Simulation summary

r2SCAN+rVV10 gives Cs₂₀Li₂Ag₈BiTa₉Te₄₀ (F222) a net spin moment of 0.0 μB per atom.
HSE06 gives NaCaAlTeO₆ (R3) a computed energy gap of 4.3 eV.
r2SCAN+rVV10 gives Mg7Zn8AlOF31 (Cmm2) an EST(h⁺) of 1.68 eV and a self-trapped hole (STH) level above Ev of 3.39 eV.
r2SCAN+rVV10 predicts that ordered TaSb₀.₂₅As₀.₇₅ (Pmm2) has a volume per atom of 18 Å3/atom.
HSE06 gives Zn₄Ti₃Ge₃O₁₆ (R32) a formation energy from the elements of -2.2 eV atom⁻¹.
r2SCAN+rVV10 predicts that CuHgAlTe₃ (C222₁) has a density of 6.35 g cm⁻³, an energy relative to competing phases of 9 meV atom⁻¹ and a cohesive energy of 3.00 eV atom⁻¹.
r2SCAN+rVV10 gives Ga₄Si₇P₁₂Te₄ (P-43n) a net spin moment of 0.0 μB per atom.
r2SCAN+rVV10 predicts that RbY₂₁Ni₁₄Si₁₄Cl₁₄ (P-3) has a K0 of 28 GPa.